1. the reaction NO* → N* + O* on Mo(111): optB88-vdW//rev-vdW-DF2 (remark: the same calculation in rev-vdW-DF2 missed its lab check) barrier height from the adsorbed reactant to the transition state 0.09 eV
2. reaction Ru(EtCp)2* → Ru(EtCp)* + (EtCp)* on Ru(0001) precovered with 3.8 NH per nm², surface cell area 1.59 nm²: optB88-vdW//rev-vdW-DF2 (remark: the same calculation in rev-vdW-DF2 missed its lab check on clean surfaces' barriers; a lower path, on which other bonds change too, may exist; the path may rise further; only an estimate, as no saddle converged) barrier height from the adsorbed reactant to the transition state 1.97 eV, E_TS − E(gas-phase reactant) 0.92 eV